NiAuIn<sub>2</sub> (P-3m1, trigonal), (10-10) surface, 3.6 Å film; hybrid DFT (HSE06) (remark: doubtful: it includes the strain energy of another functional's geometry); E<sub>surf</sub>: 0.86 J/m^2
TaW<sub>4</sub>Mo (P-3m1, trigonal), (11-20) surface, 11.2 Å film; DFT-PBEsol; work function Φ: 4.79 eV
PtGaSi, (101) thin film, about 10 Å thick (on the ordered crystal's own axes); DFT-PBEsol; lattice constant a: 4.100 Å; unit-cell parameter b: 7.197 Å; mean nearest-neighbor separation: 2.478 Å; distance between the outermost atomic planes: 8.341 Å
Zn<sub>2</sub>SeTe (P3m1, trigonal), substitutional Cl impurity at the Te site (Cl<sub>Te</sub>) (site 3 of 4), 1 in 12; DFT (LDA); calculated widest band gap in the vicinity of the Fermi level: 0.509 eV; calculated energy gap between occupied and unoccupied states: 0.000 eV [lab value: undoped ZnSe0.5Te0.5 (alloy, F-43m): band gap 2.3 eV]
RbBaHgBi (F-43m), neutral Ba-on-Rb antisite, 32-atom cell, from the pure elements; hybrid DFT (HSE06) (remark: doubtful: it includes the strain energy of another functional's geometry); E<sub>f</sub>: -0.89 eV
TaW<sub>3</sub>Se<sub>6</sub>Te<sub>2</sub> (P3m1, trigonal); rVV10; density of states within about 0.4 eV of the Fermi energy: 0.252 states/eV per atom
LaGa<sub>3</sub>Al (I4mm, tetragonal), (100) surface, 6.7 Å film; r²SCAN+SOC (remark: doubtful: it includes the strain energy of another functional's geometry); E<sub>surf</sub>: 0.73 J/m^2
Mn<sub>3</sub>Co<sub>4</sub>Pt (P-4m2, tetragonal), substitutional Ru impurity at the Co site (Ru<sub>Co</sub>) (site 2 of 3), 1 in 16; DFT-PBEsol (remark: doubtful); density of states within about 0.4 eV of the Fermi energy: 1.125 states/eV per atom; spin polarization near the Fermi level: -27.73 %; cell spin magnetic moment: 8.738 μB; maximum local spin moment: 2.895 μB
BaAl<sub>2</sub>Ge<sub>2</sub> (I4/mmm, tetragonal), substitutional Ga impurity at the Ge site (Ga<sub>Ge</sub>), 1 in 10; optB88-vdW (remark: doubtful: it includes the strain energy of another functional's geometry); substitution energy E<sub>sub</sub>: 0.37 eV
Pb<sub>3</sub>CdTe<sub>4</sub> (Cmmm, orthorhombic), substitutional Tl impurity at the Pb site (Tl<sub>Pb</sub>) (site 2 of 2), 1 in 12; DFT (r2SCAN); substitution energy E<sub>sub</sub>: 0.49 eV
BaRu<sub>2</sub>Ge<sub>2</sub> (Fddd, orthorhombic), (010) surface, 10.5 Å film; DFT (r2SCAN); E<sub>surf</sub>: 1.56 J/m^2
Hf<sub>2</sub>Te<sub>3</sub>Se (Pm, monoclinic); GAM (remark: doubtful: it includes the strain energy of another functional's geometry); formation enthalpy: -0.46 eV atom⁻¹